Simulation summary

crystal & symmetry & system & method & remark & result \\
\hline
ordered Cd$_{0.25}$Hg$_{0.25}$Zn$_{0.5}$S & Cm, #8 & uniaxial strain ∥ [010]: +1.5%, transverse dimensions constant & GGA-PBEsol & - & energy relative to the unstrained cell 1.490 meV/atom; uniaxial stress, positive in tension 1.437 GPa \\
Hf$_3$ScAg$_4$ & I4mm, #107 & - & GGA-PBEsol & without LO-TO splitting & top optical phonon 235 cm⁻¹ \\